Computed values

Calculations on Sc3AsO6 (P-1) with r²SCAN+rVV10 yield an energy of formation of -3.22 eV per atom.
With r²SCAN+rVV10, we obtain for cinnabar-type mercury selenide a calculated least direct gap of 1.08 eV. In experiments on HgSe (F-43m), the band gap is 0.0 eV (zero-gap material).
Calculations on tetragonal Mn2GaSb (manganese gallium antimonide) (P4/nmm, #129) with DFT-r2SCAN yield a density of 5.73 g/cm³, an energy above competing phases of 187 meV/atom, a cohesive energy of 3.01 eV/atom and a states at Fermi level of 0.18 per eV per atom.
With r²SCAN+rVV10, we obtain for ZrMnP2S (Pmmn) a calculated band gap of 0.00 eV.